Calculated properties

1. Si(100)-(2×1) with H-saturated dimers (1 H on each dimer Si), recoil ejection of H from the surface, T = 0 K, cell area A = 1.18 nm², E_recoil = 3.724 eV, outward and ⊥ surface, outermost H bound to 1 surface Si, single trajectory: r2SCAN molecular dynamics net potential-energy increase ΔEp after 2.13 fs 1.09 eV, net potential-energy increase ΔEp after 4.9 fs 2.45 eV, net potential-energy increase ΔEp after 9.02 fs 3.10 eV, net potential-energy increase ΔEp after 14.83 fs 3.37 eV
2. bare Pt(111), one impact of a neutral 14.3 eV Xe atom, incident at 45° from the normal, on a line that passes 1.69 Å from Pt at the top and 0.41 Å from Pt at the top, slab at 0 K, depths below the host's highest atom, negative above it: r2SCAN molecular dynamics (remark: one trajectory, not a mean) net potential-energy increase ΔEp after 284.4 fs 2.54 eV